Formula & System & Theory & Remark & Initial-state O 1s binding-energy shift (relative to its element's mean in the defect-free film) [eV] & Initial-state O 1s binding-energy shift (relative to the same atom without the defect) [eV] \\
\hline
InGaZnO₄ in the amorphous phase & O atom (bonded to 2 In and 1 Ga; 3.87 Å from the defect) at an O vacancy (charge 0; the missing O was bonded to 2 In and 1 Ga; nearest metals In at 1.9 Å, In at 1.9 Å, Ga at 3.0 Å, In at 3.1 Å and Ga at 3.5 Å) & r2SCAN & not checked against measurements; a learned potential made the glass; with the core hole its sign may differ & -0.05 & 0.15 \\